Simulation summary

Calculations on hexagonal Ti₃Al₃C₅ (P6₃/mmc, #194) with r²SCAN yield a calculated bandgap of 0.00 eV.